Simulation summary

Calculations on IrCoZnGa (F-43m) with PBEsol yield a lowest zone-centre optic mode frequency (negative when imaginary) of 170.2 cm^-1.

With r2SCAN+D3(BJ), we obtain for SNF$_3$ (Pnma) (at 2 GPa) (remark: doubtful: two programs disagree under rev-vdW-DF2) a V/N of 12.8 A^3/atom.

Calculations on CaPdCuGa$_2$ (I-4m2) (at 10 GPa) with r2SCAN yield a density of states within about 0.2 eV of the Fermi energy of 0.465 states/eV per atom.

With HSE06, we obtain for Ta$_3$Mn$_8$Cd (P3m1) a calculated VBM–CBM gap of 0.00 eV.

Calculations on Ga$_2$TeSe$_2$ (P1) (-2.4% biaxial strain in the (001) plane) with r2SCAN yield a longest center-to-vertex distance in the Se coordination polyhedron of 2.478 angstrom and a strain component in the direction normal to (001) of 0.709 %.

With HSE06, we obtain for SrCa$_3$Po$_4$ (Pm-3m) a photon energy at which the absorption coefficient reaches 10 μm⁻¹ of 3.174 eV, a reflectivity R(λ = 589 nm) of 22.51 %, a refractive index at a wavelength of 589 nm of 2.805, an extinction coefficient k at 589 nm of 0.003, a refractive index at a wavelength of 193 nm of 1.966 and an extinction coefficient k at 193 nm of 2.224.

With r2SCAN, we obtain for WTlCl$_6$ (F-43m) a V/N of 29.4 A^3/atom.

With CAM-B3LYP, we obtain for Te$_2$O$_2$SeS (Pm) (-2% biaxial strain in the (001) plane) a calculated E$_g$ (direct) of 5.338 eV and a median energy of optical excitations of 7.909 eV.

With r2SCAN+D3(BJ), we obtain for Zr3S4Te2 (P3m1) (at 3 GPa) a lattice constant a of 3.706 angstrom, a length of lattice vector c of 17.77 angstrom, a density of 5.161 g/cm^3, an avg. NN distance r$_{NN}$ of 2.617 angstrom, a shortest S nearest-neighbour distance of 2.520 angstrom and a longest center-to-vertex distance in the S coordination polyhedron of 2.569 angstrom.

With PBEsol, we obtain for Y$_3$Fe$_2$Au (P4/mmm) (remark: doubtful: the cell's symmetry or starting geometry may have kept it from a lower structure) a B$_0$ of 59 GPa.

Calculations on Ti3Ga (I4/mmm) (+3% biaxial strain in the (001) plane) with r2SCAN-L yield a calculated VBM–CBM gap of 0.00 eV.

Calculations on LaRh2O6 (P-31m) (+1.2% biaxial strain in the (10-10) plane) with PBEsol+DMFT yield a largest lasting magnetic moment of any d shell in the paramagnetic regime of 0.603 μ_B, a largest unscreened (instantaneous) d-shell local moment of 1.502 μ_B and a QP mass enhancement of 1.528.

Calculations on Sr2FeNbO6 (C2/m) (+2.4% uniaxial strain along [010]) with LDA (remark: not the ground state) yield a density of states within about 0.2 eV of the Fermi energy of 0.339 states/eV per atom, a spin polarization near the Fermi level of 0.74 % and a maximum spin magnetic moment on a single atom of 3.533 μ_B.

Calculations on Ru$_3$Mo$_4$ (I4/mmm) (on the lattice of W3Mo4) with LDA yield a calculated VBM–CBM gap of 0.00 eV.

Calculations on UPt$_2$Si$_2$ (I4/mmm) with PBEsol+SOC yield a magnetic moment of 0.00 μB/atom.

With r2SCAN, we obtain for NbTi$_2$O$_6$ (P4$_2$/mnm) a V/N of 10.9 A^3/atom.

Calculations on Cs$_2$LiCrBr$_6$ (P-3m1) (spins up-up-down) with PBEsol yield a magnetic moment of 0.10 μB/atom.

With HSE06, we obtain for Hf$_2$CrN (P6$_3$/mmc) (remark: not the ground state) a density of states within about 0.2 eV of the Fermi energy of 0.418 states/eV per atom, a spin polarization near the Fermi level of 7.93 % and a maximum spin magnetic moment on a single atom of 3.508 μ_B.

With HSE06, we obtain for Ir$_7$RhNi$_2$ (P3m1) (-1.5% uniaxial strain along [0001]) a total energy per atom referenced to zero strain of 4.286 meV/atom and a uniaxial stress (+ tensile, − compressive) of -6.637 GPa.

Calculations on Fe$_7$Co$_2$Al$_3$ (C2/m) with PET-OMat-S (machine-learned potential) yield a VRH shear modulus G of 72.67 GPa, a Hill Young's modulus E$_H$ of 190.2 GPa, a ν$_{VRH}$ of 0.309, a polycrystalline longitudinal sound velocity of 6.114 km/s, a polycrystalline transverse sound velocity of 3.215 km/s and a θ$_D$ from the mean sound velocity of 472.7 K.

With PET-OMat-S (machine-learned potential), we obtain for Hf6Bi2As (P-62m) (remark: without LO-TO splitting) an ω$_{max}$(Γ) of 260 cm^-1.

With PBEsol, we obtain for Cd$_3$Se$_2$Te (P3m1) a formation energy per atom of -0.48 eV per atom.

With HSEsol, we obtain for Sc$_2$Rh$_4$ZnIn (R-3m) a calculated VBM–CBM gap of 0.00 eV.

Calculations on RbTaP2O8 (C2/m) (+1.5% uniaxial strain along [001]) with r2SCAN (remark: doubtful) yield an orientationally averaged effective hole mass (harmonic average) of 3.627 m0.